Task: estimate the r2SCAN+rVV10 result for Ba2GaBiP (space group P21/m).
Answer: elastic constant (C46) -2.4 GPa

Q: What does r2SCAN+rVV10 give for BaCaMgP2 (space group Cmc21)?
A: The elastic constant (C44) is 28.1 GPa, the elastic constant (C55) is 36.5 GPa and the elastic constant (C66) is 45.4 GPa.

Q: What does r²SCAN give for intermetallic TaW2Cr (space group F-43m)?
A: The elastic constant (C11) is 470 GPa, the elastic constant (C12) is 176 GPa and the elastic constant (C44) is 93.6 GPa.

Task: estimate the r²SCAN result for La2PdZn2 (space group C2/m).
Answer: elastic constant (C44) 19.8 GPa, elastic constant (C55) 12.3 GPa, elastic constant (C66) 12.9 GPa, elastic constant (C15) -0.3 GPa, elastic constant (C25) 6.3 GPa and elastic constant (C35) -2.5 GPa

Q: What does r²SCAN give for In2Ti6Si2O(PO4)12 (space group R-3)?
A: The elastic constant (C15) is -0.2 GPa.

Task: estimate the r2SCAN+rVV10 result for C4H6N2O4 (space group P-1).
Answer: elastic constant (C24) 4.0 GPa, elastic constant (C25) -7.7 GPa, elastic constant (C26) 5.7 GPa, elastic constant (C34) 2.8 GPa, elastic constant (C35) -1.5 GPa and elastic constant (C36) -2.3 GPa

Q: What does r2SCAN+rVV10 give for C14H28Eu2N4O24 (space group P-1)?
A: The elastic constant (C24) is 0.2 GPa, the elastic constant (C25) is -1.7 GPa, the elastic constant (C26) is 1.2 GPa, the elastic constant (C34) is -0.9 GPa, the elastic constant (C35) is -5.9 GPa and the elastic constant (C36) is -1.1 GPa.

Task: estimate the r²SCAN result for Ca2InSbO6 (space group C2/m).
Answer: elastic constant (C11) 262 GPa, elastic constant (C12) 84.3 GPa, elastic constant (C13) 124 GPa, elastic constant (C22) 265 GPa, elastic constant (C23) 112 GPa and elastic constant (C33) 274 GPa

Task: estimate the r²SCAN result for filled skutterudite EuFe4P12.
Answer: elastic constant (C11) 344 GPa, elastic constant (C12) 63.5 GPa and elastic constant (C44) 126 GPa

Task: estimate the r²SCAN result for intermetallic Rh4PdGa5 (space group P4/mmm).
Answer: elastic constant (C11) 293 GPa, elastic constant (C12) 137 GPa, elastic constant (C13) 166 GPa, elastic constant (C33) 234 GPa, elastic constant (C44) 68.9 GPa and elastic constant (C66) 67.9 GPa

Q: What does r²SCAN give for lanthanum titanium iridium germanide (La2TiIr4Ge3) (space group P-4m2)?
A: The elastic constant (C11) is 228 GPa, the elastic constant (C12) is 126 GPa, the elastic constant (C13) is 125 GPa, the elastic constant (C33) is 225 GPa, the elastic constant (C44) is 55.3 GPa and the elastic constant (C66) is 67.1 GPa.

Task: estimate the r2SCAN+rVV10 result for sodium gold iodide (NaAuI6) (space group P-1).
Answer: elastic constant (C24) 0.7 GPa, elastic constant (C25) -2.1 GPa, elastic constant (C26) 1.4 GPa, elastic constant (C34) 2.9 GPa, elastic constant (C35) -1.3 GPa and elastic constant (C36) 0.9 GPa

Q: What does r2SCAN+U give for rhombohedral iron(III) sulphate?
A: The elastic constant (C11) is 96.0 GPa, the elastic constant (C12) is 14.0 GPa, the elastic constant (C13) is 39.6 GPa, the elastic constant (C33) is 90.4 GPa, the elastic constant (C44) is 41.0 GPa and the elastic constant (C14) is -7.4 GPa.

Q: What does r²SCAN give for intermetallic La2Rh3Al5 (space group Ibam)?
A: The elastic constant (C44) is 22.7 GPa, the elastic constant (C55) is 50.0 GPa and the elastic constant (C66) is 48.4 GPa.

Task: estimate the r²SCAN result for intermetallic BaMg2IrZn (space group P4/mmm).
Answer: elastic constant (C11) 125 GPa, elastic constant (C12) 15.7 GPa, elastic constant (C13) 23.2 GPa, elastic constant (C33) 136 GPa, elastic constant (C44) 11.7 GPa and elastic constant (C66) 6.4 GPa

Q: What does r²SCAN give for intermetallic Ba2Ga3Sn (space group Fmmm)?
A: The elastic constant (C44) is 26.7 GPa, the elastic constant (C55) is 40.2 GPa and the elastic constant (C66) is 28.5 GPa.

Task: estimate the r2SCAN+U result for BaMnMoO6 (space group P312).
Answer: elastic constant (C11) 211 GPa, elastic constant (C12) 101 GPa, elastic constant (C13) 57.3 GPa, elastic constant (C33) 115 GPa, elastic constant (C44) 34.1 GPa and elastic constant (C15) 18.3 GPa

Task: estimate the r2SCAN+rVV10 result for CuAs2F8 (space group C2/m) (remark: elastically unstable).
Answer: elastic constant (C11) 45.0 GPa, elastic constant (C12) -1.5 GPa, elastic constant (C13) 15.2 GPa, elastic constant (C22) 28.4 GPa, elastic constant (C23) 2.8 GPa and elastic constant (C33) 38.7 GPa

Q: What does r²SCAN give for Er2Mo2C3 (space group C2/m)?
A: The elastic constant (C11) is 298 GPa, the elastic constant (C12) is 105 GPa, the elastic constant (C13) is 129 GPa, the elastic constant (C22) is 305 GPa, the elastic constant (C23) is 65.9 GPa and the elastic constant (C33) is 378 GPa.

Q: What does r²SCAN give for Ba2YInO5 (space group Cmc21)?
A: The elastic constant (C11) is 180 GPa, the elastic constant (C12) is 75.3 GPa, the elastic constant (C13) is 41.2 GPa, the elastic constant (C22) is 194 GPa, the elastic constant (C23) is 83.1 GPa and the elastic constant (C33) is 93.7 GPa.

Task: estimate the r²SCAN result for BeGeAsP (space group I212121).
Answer: elastic constant (C44) 77.0 GPa, elastic constant (C55) 77.2 GPa and elastic constant (C66) 78.5 GPa

Q: What does r²SCAN give for KC2O2N5 (space group P-1)?
A: The elastic constant (C24) is -8.7 GPa, the elastic constant (C25) is 0.1 GPa, the elastic constant (C26) is -4.6 GPa, the elastic constant (C34) is -0.6 GPa, the elastic constant (C35) is -7.9 GPa and the elastic constant (C36) is 1.6 GPa.

Q: What does r2SCAN+rVV10 give for SnP2Se6 (space group R3)?
A: The elastic constant (C11) is 71.2 GPa, the elastic constant (C12) is 17.1 GPa, the elastic constant (C13) is 3.1 GPa, the elastic constant (C33) is 29.6 GPa, the elastic constant (C44) is 7.6 GPa and the elastic constant (C14) is -0.3 GPa.

Task: estimate the r²SCAN result for strontium tin oxide (Sr2Sn3O8) (space group C2/m).
Answer: elastic constant (C44) 57.2 GPa, elastic constant (C55) 57.1 GPa, elastic constant (C66) 25.2 GPa, elastic constant (C15) -2.9 GPa, elastic constant (C25) -4.1 GPa and elastic constant (C35) -18.5 GPa

Task: estimate the r²SCAN result for intermetallic HfMn (space group Fd-3m).
Answer: elastic constant (C11) 210 GPa, elastic constant (C12) 43.8 GPa and elastic constant (C44) 70.0 GPa

Q: What does r²SCAN give for mercury cadmium oxide (HgCdO2) (space group C2/m)?
A: The elastic constant (C11) is 113 GPa, the elastic constant (C12) is 55.1 GPa, the elastic constant (C13) is 85.0 GPa, the elastic constant (C22) is 103 GPa, the elastic constant (C23) is 71.6 GPa and the elastic constant (C33) is 266 GPa.

Q: What does r²SCAN give for intermetallic V5Mo3 (space group P4/mmm)?
A: The elastic constant (C11) is 357 GPa, the elastic constant (C12) is 142 GPa, the elastic constant (C13) is 160 GPa, the elastic constant (C33) is 356 GPa, the elastic constant (C44) is 9.9 GPa and the elastic constant (C66) is 14.9 GPa.

Q: What does r2SCAN+rVV10 give for C7H14Br2O3 (space group Pmn21)?
A: The elastic constant (C11) is 20.0 GPa, the elastic constant (C12) is 3.8 GPa, the elastic constant (C13) is 7.7 GPa, the elastic constant (C22) is 23.6 GPa, the elastic constant (C23) is 5.9 GPa and the elastic constant (C33) is 13.2 GPa.

Q: What does r²SCAN give for Gd2Te4O11 (space group C2/c)?
A: The elastic constant (C44) is 39.5 GPa, the elastic constant (C55) is 46.9 GPa, the elastic constant (C66) is 48.4 GPa, the elastic constant (C15) is -17.9 GPa, the elastic constant (C25) is -10.4 GPa and the elastic constant (C35) is -21.8 GPa.

Task: estimate the r2SCAN+U result for KNiGa2(PO4)3·2H2O (space group C2/c).
Answer: elastic constant (C11) 126 GPa, elastic constant (C12) 43.9 GPa, elastic constant (C13) 52.8 GPa, elastic constant (C22) 111 GPa, elastic constant (C23) 70.5 GPa and elastic constant (C33) 132 GPa

Task: estimate the r²SCAN result for tungsten aluminum germanide (W2Al3Ge) (space group P1).
Answer: elastic constant (C44) 75.7 GPa, elastic constant (C55) 55.3 GPa, elastic constant (C66) 131 GPa, elastic constant (C14) -1.8 GPa, elastic constant (C15) 7.4 GPa and elastic constant (C16) 1.7 GPa

Q: What does r²SCAN give for lutetium tantalum oxide (Lu3TaO7) (space group P-1)?
A: The elastic constant (C44) is 84.2 GPa, the elastic constant (C55) is 93.9 GPa, the elastic constant (C66) is 97.6 GPa, the elastic constant (C14) is 5.8 GPa, the elastic constant (C15) is -4.2 GPa and the elastic constant (C16) is 1.7 GPa.